tetragonal Al₃Nb (I4/mmm, No. 139), D0₂₂ structure, uniaxial strain (not stress) normal to (100), lateral lattice constrained | r²SCAN | distance between the Al-Al neighbours that the load stretches most (at 0% tensile strain) 2.710 Å | distance between the Al-Al neighbours that the load stretches most (at 1.2% tensile strain) 2.726 Å | distance between the Al-Al neighbours that the load stretches most (at 3% tensile strain) 2.751 Å | distance between the Al-Al neighbours that the load stretches most (at 6% tensile strain) 2.792 Å | distance between the Al-Al neighbours that the load stretches most (at 9% tensile strain) 2.834 Å | distance between the Al-Al neighbours that the load stretches most (at 12% tensile strain) 2.877 Å
tetragonal Al₃Ta (I4/mmm, No. 139), D0₂₂ structure, uniaxial compression along [110], other stresses relaxed | r²SCAN (remark: past the first instability in r2SCAN) | distance between the Al-Al neighbours that the load stretches most (at 14% compressive strain) 2.744 Å | distance between the Al-Al neighbours that the load stretches most (at 16% compressive strain) 2.752 Å | distance between the Al-Al neighbours that the load stretches most (at 18% compressive strain) 2.754 Å | distance between the Al-Al neighbours that the load stretches most (at 20% compressive strain) 2.761 Å | distance between the Al-Al neighbours that the load stretches most (at 22% compressive strain) 2.764 Å | distance between the Al-Al neighbours that the load stretches most (at 24% compressive strain) 2.771 Å
Σ5 (210)[001] symmetric tilt grain boundary in L12 Al3Sc, strained perpendicular to the boundary plane at 0 K, in-plane lattice constants frozen, 56-site cell, smallest lateral dimension 4.1 Å, interboundary distance 13 Å, ENCUT 450 eV, strain from the clean-bicrystal length | r²SCAN | distance between the Al-Al neighbours that the load stretches most (at 0% strain) 2.60 Å | radius of the largest void, to the nearest nucleus (at 0% strain) 2.3 Å